DFT results

When the (102) surface of Sr2Pt in Pnma is calculated with r2SCAN, the surface formation energy is 0.46 J/m².
We ran r2SCAN on the (113) facet of Ba3 O10 Ru1 Sn2 Sr1 in Cmc2_1, orthorhombic (remark: may be polar) and found that its surface formation energy is 0.77 J/m².